Calculated properties

formula  space group  case  theory  remark  result
InAl3P4  P-43m  La on In's site, an ordered alloy, with the pure elements as reservoirs  HSE06  a hybrid suits this metal reservoir poorly; not checked against measurements  formation energy with Fermi level in mid gap -0.32 eV; most stable charge with Fermi level in mid gap 0.00 e; formation energy with Fermi level at valence band top (charge +1) -0.39 eV; formation energy with Fermi level at valence band top (charge 0) -0.32 eV
amorphous 2:3:1 indium-gallium-zinc oxide  -  In atom (bonded to 6 O; 3.27 Å from the defect) at an O vacancy with one H 2.6 Å away (charge -1; as H on metal; the missing O was bonded to 3 In; the metals nearest to the vacant site are In at 1.5 Å, In at 2.0 Å, In at 2.3 Å, Ga at 3.1 Å and Zn at 3.2 Å)  LAK on r2SCAN geometries  such values missed their lab check, which had only other elements; a learned potential made the glass; metals trap two of the electrons, and in HSE06 such forms are almost never as stable as charge +1; the sign means little, as η is near 1  quadrupole coupling C_Q of ¹¹⁵In 148 MHz
luzonite Ga3AlAs4  -  substitutional silver on the aluminum site, an ordered alloy  HSE06  -  highest stable charge 0.00 e; lowest stable charge -2 e
MgAl2O4 with an amorphous structure  -  one H2O molecule, at one cell's bottleneck, centred 1.65 Å from the nearest atom of the undisturbed glass, closest contact H to O 1.27 Å, at the transition state  r2SCAN+rVV10  a learned potential made the glass; bonds of the glass change; for the intact gas, which may also react with the glass; the gas reacts beyond the saddle  Bader charge of the molecule -0.18 e; longest bond length in the molecule 1.094 Å; largest displacement of an atom of the glass 1.19 Å; strain energy of the glass 2.04 eV; strain energy that stays once the gas is removed 0.23 eV
the gas-phase dissociative electron attachment e⁻ + MgCp(OSiMe3) → Mg(OSiMe3)⁻ + Cp  -  -  PBE0-D3(BJ)//ωB97X-D3(BJ)  not checked against measurements  thermochemical threshold energy at 0 K 2.07 eV
amorphous InGaZnO4 with 6.9 OH per nm²  -  band of the O-H stretch of OH bonded to Ga (one mode per cell) at the reacting site after the step O-SiH2(NEt2)* + H2O → O-SiH2(OH)* + HNEt2 (earlier: SiH2(NEt2)2 binds at O-H and loses NEt2 as HNEt2), 1.2 nm² cell  PBEsol  not checked against measurements; one small patch, and a learned potential made the glass; the product may have lower forms  infrared intensity (per cell, field normal to the surface) 2.8 km/mol
bare cubic TaN(100), distorted  -  surface Ta atom (bonded to 5 N, and to O of the adsorbate; level with the adsorbate-free surface's top heavy atom) beside intact adsorbed NO, coverage 0.65 per nm²  r2SCAN on r2SCAN+rVV10 geometries  the thin slab distorts; the surface is metastable, as it has a lower form; a bond of the surface opens  Bader charge of Ta (ground state) 2.31 e; Bader charge of Ta (with the core hole, counting its charge) 1.87 e
amorphous Ga-Zn-O with Ga:Zn = 1:2  -  Zn atom (bonded to 5 O; 3.64 Å from the defect) at an O vacancy holding one H (charge -1; as H on metal; the missing O was bonded to 1 Ga and 3 Zn; nearest metals Zn at 1.7 Å, Ga at 1.9 Å, Zn at 1.9 Å, Zn at 2.0 Å and Zn at 3.5 Å)  r2SCAN  not checked against measurements; a learned potential made the glass; it may ionize in a larger cell; metals trap two of the electrons, and in HSE06 such forms are almost never as stable as charge +1; without the cell's charged background, about 0.2 eV higher per unit of positive charge; with the core hole its sign may differ  initial-state Zn 1s binding-energy shift (relative to its element's mean in the defect-free film) -0.61 eV; initial-state Zn 1s binding-energy shift (relative to the same atom without the defect) -0.04 eV
CaMgSi2O6 with an amorphous structure  -  reaction Si-O + NH3 → Si-NH2 + H-O of one molecule with one Si-O bond, at one 1.7 Å bond picked for a low transition state, with the attacked Si bonded to 5 O, and the leaving O to 2 Si at an angle of 126° to the bond  r2SCAN+rVV10  a learned potential made the glass; other bonds change too; rough, as the saddle's unstable mode wasn't resolved  zero-point correction to the transition-state energy (relative to the free gas and the empty glass) 0.13 eV
2D α-In2Se3-like GaInSSe2 with the bottom-to-top atomic sequence Se-Ga-S-In-Se  -  relaxed from a polar start, fourfold metal below and sixfold above  LDA  not checked against measurements  valence band maximum relative to the vacuum above -6.255 eV; conduction band minimum relative to the vacuum above -5.827 eV
zincite (ZnO)  -  complex of substitutional sodium on the zinc site and substitutional sulfur on the oxygen site, charge 0, spin 1/2, about C3v symmetry, nucleus: Zn with 4 O at 1.96 to 1.98 Å, 4.58 Å from the atom with the most spin, mean of 6 alike  DD-PBE0 on HSE06 geometries  this charge is never the stable one  quadrupole coupling eQVzz/h of ⁶⁷Zn 3.62 MHz; net spin on the atom (in its Voronoi cell) 0.001 electrons
gaseous BF  -  name: boron monofluoride  binary-encounter-Bethe (BEB) theory on G0W0 levels//ωB97X-D3(BJ)  not checked against measurements  electron energy at the peak of the ionization cross section 88 eV
β-PbF2(111)  -  reaction Pb* + F* + Ga(NMe2)3(g) → Pb(NMe2)* + GaF(NMe2)2(g) at a top Pb atom (originally bonded to 7 F), 1.35 nm² cell  HSE06-D3(BJ)//r2SCAN+rVV10  not checked against measurements; may include a rearrangement of the surface  reaction energy of the ligand's uptake 0.83 eV
bare TiN(100)  -  W atom (bonded to 5 Cl, and to N of the surface) of intact adsorbed WCl5, coverage 0.86 per nm²  RPBE ΔSCF on r2SCAN+rVV10 geometries  its lab check passed, but had no case like this; its calibration, in a metal, may not carry over; about the mean of a spin-split line; less sure for a transition metal in a compound  core-level W 4f7/2 binding energy (from the Fermi level, calibrated to one measured line) 32.11 eV
amorphous In-Zn oxide (In:Zn = 2:1)  -  O atom (bonded to 4 In; 2.82 Å from the defect) at an O vacancy with one H 3.1 Å away (charge -1; as H on metal; the missing O was bonded to 3 In; the metals nearest to the vacant site are In at 1.5 Å, In at 2.1 Å, In at 2.4 Å, Zn at 2.4 Å and In at 3.6 Å)  r2SCAN  not checked against measurements; a learned potential made the glass; it may ionize in a larger cell; metals trap two of the electrons, and in HSE06 such forms are almost never as stable as charge +1; includes a lasting rearrangement of the glass; without the cell's charged background, about 0.2 eV higher per unit of positive charge; with the core hole its sign may differ  initial-state O 1s binding-energy shift (relative to its element's mean in the defect-free film) -0.27 eV; initial-state O 1s binding-energy shift (relative to the same atom without the defect) -0.40 eV
added Ge atom in a-Si:H (H content 10 at.%)  -  charge +2, Fermi level at mid-gap, mean over cells' lowest sites  DD-PBE0 on r2SCAN geometries  not checked against measurements; a learned potential made the glass; charge or spin leaves the guest in some cells; an electronic state is unsure  solution energy (against a free Ge atom) -3.06 eV